{"formula": "monoclinic Pd5Ni3Se8", "sg": "#12", "xc": "r²SCAN", "average distance from Pd to its 8 nearest neighbors [Å]": 2.705, "average distance from Ni to its 8 nearest neighbors [Å]": 2.609}
{"formula": "hexagonal AlAgZr", "sg": "#194", "case": "mercury substituting for aluminum (HgAl), 1 in 12", "xc": "DFT-LDA", "density of states within about 0.4 eV of the Fermi energy [states/eV per atom]": 0.728}
{"formula": "orthorhombic SnCoFeCuGe", "sg": "#51", "xc": "GGA-PBEsol", "remark": "doubtful: the cell and its end members may not have kept one structure", "energy of mixing ΔE_mix (reference states: CuFeCoGe2 and CuFeCoSn2, both in space group Pmma) [meV per atom]": 20.64}
{"formula": "BiSbGe2O7", "sg": "C2", "xc": "GGA-PBEsol", "remark": "doubtful: the cell and its end members may not have kept one structure", "energy of mixing ΔE_mix (reference states: Bi2Ge2O7 and Sb2Ge2O7, both in space group C2/m) [meV per atom]": -2.248}